Ge2Ga2Te5 (space group P-3m1), ε_biax = +1% in the (0001) plane, all other strains zero / r²SCAN+rVV10 / N(E) within ~0.2 eV of EF 0.324 states/eV per atom / avg. in-plane stress (+ = tension) 1.105 GPa